DFT results

Compound & System & Functional & Remark & Atomic spin population (Voronoi partitioning) [electrons] \\
\hline
Si & Ta at an interstitial site (Ta_i), charge +1, spin 1, about C3v symmetry, nucleus: Si with 4 Si at 2.33 to 2.44 Å and 1 Ta at 2.49 Å, 2.49 Å from the atom with the most spin, mean of 3 alike & DD-PBE0 on HSE06 geometries & the ground state is unsure; sensitive to the k-mesh & 0.056 \\